First-principles data

Within r2SCAN+rVV10, Nb6SnAs [F4132] is found to have a magnetic moment per atom of 0.00 μB per atom.
Within DFT-r2SCAN, B2 MgAg is found to have a magnetic moment per atom of 0.00 μB per atom.
Zr2Al5Si [C2/m, no. 12] was studied in DFT-r2SCAN, where its magnetic moment per atom equals 0.00 μB per atom.
LiBe5NOF12 [C2, no. 5] was studied in r2SCAN+D3, where its magnetic moment per atom equals 0.00 μB per atom.
calcium tellurate (CaTeO4) [Pbcn, no. 60] was studied in DFT-r2SCAN, where its magnetic moment per atom equals 0.00 μB per atom.
Ba4PbBi5 [Pmmm, no. 47] was studied in r2SCAN+rVV10, where its magnetic moment per atom equals 0.00 μB per atom.
Ba2Sr4Au3Bi3 [I4/mmm] was studied in r2SCAN+rVV10, where its magnetic moment per atom equals 0.00 μB per atom.
Sc2Mg6N [P-3m1, no. 164] was studied in DFT-r2SCAN, where its magnetic moment per atom equals 0.00 μB per atom.